First-principles data

r2SCAN+rVV10 run on monoclinic InAlS3 (space group P21/m, no. 11) finished: shortest In–S bond length = 2.39 Å, shortest Al–S bond length = 2.41 Å
RPA+ on r2SCAN's orbitals run on rocksalt CaS, S diffusion via vacancies, charge state +2 (remark: not checked against measurements) finished: Em (shortest jump, 4.03 Å) = 2.02 eV
r2SCAN+U+rVV10 run on monoclinic MnRe2O8 (space group C2/m, no. 12) finished: electron affinity (EA) of a single layer = 4.68 eV, layer height h from lowest to highest nucleus = 6.72 Å, basal spacing of the crystal = 5.39 Å, shortest distance between atoms in adjacent layers = 2.86 Å
r2SCAN+rVV10 with HSE06 band edges run on monoclinic CdZn2Te3 (space group Cc, no. 9), vacancy on the Te sublattice (V_Te), site 4a at 0.13 0.26 0.87, in the growth that favours it most (remark: further charges may be stable) finished: ΔEf(q = +2) with the Fermi energy at the VBM = 0.61 eV, ΔEf(q = +1) with the Fermi energy at the VBM = 1.77 eV, ΔEf(q = 0) with the Fermi energy at the VBM = 2.13 eV, ΔEf(q = -1) with the Fermi energy at the VBM = 3.85 eV, ΔEf(q = -2) with the Fermi energy at the VBM = 5.12 eV, ΔEf(q = -3) with the Fermi energy at the VBM = 7.56 eV
r2SCAN+U run on YMn0.75Ti0.25O3 (space group Pnma, no. 62), random alloy finished: mixing enthalpy = -40.1 meV/atom, Ω (regular solution model) = -1.069 eV per shared site, total spin moment per atom = 0.65 Bohr magnetons per atom, theoretical density = 5.48 g/cm3, excess volume relative to Vegard's law = 0.8 %
r2SCAN run on orthorhombic Co3B (space group Pnma, no. 62), dilute Au solute (remark: it replaces Co; with a chemical potential of 0.0 eV for the replaced atom) finished: impurity solution energy relative to its pure element = 1.49 eV
r2SCAN+rVV10 with HSE06 band edges run on trigonal ScSiTe3 (space group P-31m, no. 162), vacancy on the Sc sublattice (V_Sc) (remark: further charges may be stable) finished: unpaired-electron count n_unp at a net charge of +1 = 0.00, unpaired-electron count n_unp at a net charge of 0 = 1, unpaired-electron count n_unp at a net charge of -2 = 1, unpaired-electron count n_unp at a net charge of -3 = 0.00
r2SCAN+rVV10 with HSE06 band edges run on orthorhombic Ba2Ge2Te5 (space group Pna21, no. 33), vacancy on the Ba sublattice (V_Ba), site 4a at 0.18 0.06 0.48 (remark: further charges may be stable) finished: PL band width W(300 K) for electron capture by the -1 state = 0.30 eV
HSE06 run on sapphire (Al2O3), Cl–Ge defect pair (Cl_O–Ge_Al) finished: total spin moment for q = +2 = 0 Bohr magnetons, total spin moment for q = 0 = 0 Bohr magnetons, total spin moment for q = -1 = 1 Bohr magnetons, total spin moment for q = -2 = 0 Bohr magnetons
r2SCAN run on red lead (Pb3O4) finished: formation enthalpy = -1.2 eV per atom; vs expt.: formation enthalpy = -723 kJ/mol (298 K)
r2SCAN run on rocksalt MgO, Li–Li defect pair (Li_Mg–Li_Mg) finished: relative energy of the most stable configuration found at 4.21 Å separation (q = -2, closest pair set to zero) = -0.09 eV
r2SCAN run on MoAl12 (space group Im-3), (110) surface, ending in 2 Al over 2 Al and Al finished: workfunction = 4.1 eV